HSE06 on r2SCAN geometries run on a-InGaZnO4 obtained at a quenching rate of 3 K ps⁻¹, O atom (bonded to 1 In and 2 Ga; 3.21 Å from the defect) at interstitial H (charge -1; as H on metal; nearest metals In at 1.9 Å, Zn at 1.9 Å, Zn at 2.5 Å, In at 3.2 Å and In at 3.3 Å) (remark: such values missed their lab check; a learned potential made the glass; usually not the lowest form at this charge; includes a lasting rearrangement of the glass) finished: ¹⁷O quadrupolar coupling constant C_Q = 2.28 MHz